Simulation summary

Calculations on ordered W₀.₂₅Mo₀.₇₅S₂ (No. 25) with r²SCAN+D3(BJ) yield a distance from tungsten to the furthest atom in its first coordination sphere of 2.403 Å. Calculations on Ta₂WMo₂ (No. 69) with PBEsol yield a distance from tungsten to the furthest atom in its first coordination sphere of 2.781 Å. Calculations on W₃Ag (No. 10) (pressurized to 5 GPa) with PBE yield a distance from tungsten to the furthest atom in its first coordination sphere of 3.309 Å and a change in cell volume of -2.025 %. Calculations on WReSnSe₆ (No. 8) (+1% (001) biaxial strain) with PBE+D3(BJ) yield a distance from tungsten to the furthest atom in its first coordination sphere of 2.631 Å and a strain component in the direction normal to (001) of -0.501 %. Calculations on ordered W₀.₅Mo₀.₅PI (No. 26) ([001] axis strained uniaxially by +1%) with r²SCAN+D3(BJ) yield a distance from tungsten to the furthest atom in its first coordination sphere of 3.033 Å and a mean lateral strain ε_lat of -0.315 %. Calculations on ZnCd₂WN₄ (No. 7) (-1.5% (001) biaxial strain) with r2SCAN yield a distance from tungsten to the furthest atom in its first coordination sphere of 1.888 Å and a strain component in the direction normal to (001) of 1.653 %. With PBE, we obtain for WMo₆C₇ (No. 8) (-2% (100) biaxial strain) a distance from tungsten to the furthest atom in its first coordination sphere of 2.216 Å and a strain component in the direction normal to (100) of 1.051 %. Calculations on ordered Zn₀.₅Cd₀.₅WO₄ (No. 3) ([100] axis strained uniaxially by +1.6%) with r2SCAN yield a distance from tungsten to the furthest atom in its first coordination sphere of 2.103 Å and a mean lateral strain ε_lat of -0.527 %.